First-principles data

1. hexagonal WVN₂ (P6̄2m): PET-OMAD-S (machine-learned potential) (remark: doubtful: the cell and its end members may not have kept one structure) E_mix (ref. WN and VN, both P6̄m2) -111.5 meV per atom
2. hexagonal WV₅N₆ (P6̄2m): vdW-DF-cx (remark: doubtful: it includes the strain energy of another functional's geometry) E_mix (ref. WN and VN, both P6̄m2) -61.81 meV per atom